- SrCaHf$_3$O$_8$ [Cm, no. 8]: LDA (remark: doubtful: it includes the strain energy of another functional's geometry) ΔE$_{mix}$ vs. C2/m Ca$_2$Hf$_3$O$_8$ and C2/m Sr$_2$Hf$_3$O$_8$ 4.367 meV per atom